Computed values

Formula & Space group & Case & Method & Result \\
\hline
Mg₃Sc₂Co₂ & C2/m, No. 12 & -1.6% uniaxial strain parallel to [001] & DFT (PBEsol) & volume 18 Å³ per atom \\
Ti₂V₃N₅ & P6̄m2, No. 187 & - & DFT (r2SCAN) & magnetic moment 0.2 Bohr magnetons per atom \\